According to HSE06 (on a learned potential's structures, which DFT didn't relax again where its forces were small, with any size correction from that potential's own relaxations, and in HSE06's lattice), hetaerolite (Mn2ZnO4) (ion: Li, by: interstitial, directions: 1) has an E_m (Li_i, lowest-barrier path, HSE06) of 0.053 eV. At the HSE06 (on a learned potential's structures, which DFT didn't relax again where its forces were small, with any size correction from that potential's own relaxations, and in HSE06's lattice) level, SrCoGe2O6 [C2/c] (ion: Li, by: interstitial, directions: 1) shows an E_m (Li_i, lowest-barrier path, HSE06) of 0.69 eV. At the a search for hops corrected in HSE06 (with a learned potential, which alone relaxed some or all structures) level, FeAs2O6 [P-31m] (ion: Li, by: interstitial, directions: 1) shows an E_m (Li_i, lowest-barrier path, HSE06) of 0.872 eV. According to HSE06 (on a learned potential's structures, which DFT didn't relax again where its forces were small, with any size correction from that potential's own relaxations, and in HSE06's lattice), VMg2O3 [I4/mmm] (ion: Li, by: interstitial, directions: 1) has an E_m (Li_i, lowest-barrier path, HSE06) of 1.316 eV. At the HSE06 (on a learned potential's structures, which DFT didn't relax again where its forces were small, with any size correction from that potential's own relaxations, and in HSE06's lattice) level, FeLaTeO6 [P-31c] (ion: Li, by: interstitial, directions: 1) shows an E_m (Li_i, lowest-barrier path, HSE06) of 0.591 eV. According to a search for hops corrected in HSE06 (with a learned potential, which alone relaxed some or all structures), Y2Mn2O7 [Fd-3m] (ion: Li, by: interstitial, directions: 1) has an E_m (Li_i, lowest-barrier path, HSE06) of 2.305 eV. At the a search for hops corrected in HSE06 (with a learned potential, which alone relaxed some or all structures) level, wurtzite-derived BeSiN2 (ion: Li, by: interstitial, directions: 1) shows an E_m (Li_i, lowest-barrier path, HSE06) of 1.265 eV.